Simulation summary

When the ligand transfer F* + Si(CH3)4 → CH3* + SiF(CH3)3, which hands CH3 to a top Sr atom (originally bonded to 7 F) on (111) surface of SrF₂ (surface area of 1.29 nm² per cell) is calculated with r2SCAN+rVV10, the q_Bader(Sr, reacting atom) at the TS is 1.68 e, the q_Bader(F, reacting atom) at the TS is -0.92 e, the q_Bader(Si, reacting atom) at the TS is 3.01 e and the q_Bader(C, reacting atom) at the TS is -0.48 e.